Computed values

HgS<sub>2</sub>Sn (R3m)
functional: DFT (PBEsol)
bulk modulus B: 42 GPa

H4GeNCl3 (R3), at 1 GPa
functional: vdW-DF2
frequency of the lowest Γ-point optical mode (negative values denote imaginary frequencies): 66.44 1/cm

Cd<sub>3</sub>Mg<sub>3</sub>S<sub>5</sub>Se (P3m1)
functional: DFT (PBEsol)
hole conductivity effective mass (directional harmonic mean): 0.521 m_e
polycrystalline shear modulus in the Voigt-Reuss-Hill approximation: 16.91 GPa
aggregate Young's modulus Y (VRH): 46.19 GPa
elastic stiffness c11: 81.94 GPa
elastic stiffness c12: 49.03 GPa

CIn<sub>2</sub>OZr<sub>4</sub> (P-3m1)
functional: hybrid DFT (HSE06)
atomic volume: 17.7 A^3/atom

CdMgSSe (Pmm2)
functional: DD-RSH-CAM
computed minimum direct band gap: 3.123 eV

Hf3TaPd2 (P4mm), on the lattice of Hf3ZrPd2
functional: hybrid DFT (HSE06)
electronic density of states near the Fermi level (within about 0.2 eV): 0.536 states/eV per atom

Ag<sub>3</sub>P (Pmmn)
functional: hybrid DFT (HSE06)
electronic density of states near the Fermi level (within about 0.2 eV): 0.108 states/eV per atom

I<sub>6</sub>SnSr<sub>2</sub> (C2/m), +3% biaxial strain in the (001) plane
functional: r2SCAN+D3(BJ)
ΔE vs. the undeformed cell: 5.055 meV/atom
avg. in-plane stress (+ = tension): 0.572 GPa

TaRh (Pnma)
functional: PET-OMat-S (machine-learned potential)
ΔH<sub>f</sub>: -0.46 eV/atom

CaPdAg4 (F-43m), -1% biaxial strain in the (111) plane
functional: SCAN+rVV10
atomic volume: 18.6 A^3/atom

Al<sub>2</sub>SrZn<sub>2</sub> (I4/mmm), on the lattice of LaZn2Al2
functional: hybrid DFT (HSE06)
electronic density of states near the Fermi level (within about 0.2 eV): 0.293 states/eV per atom

H2As2ZrO6 (P-3m1)
functional: DFT (r2SCAN)
average electron effective mass: 0.73 m_e